Computed values

Formula; Symmetry; Case; Theory; Density of states within about 0.2 eV of the Fermi level [states/eV per atom]
Au5Al; P-62m; (10-10) face, 12.9 Å thick film; PBEsol; 0.336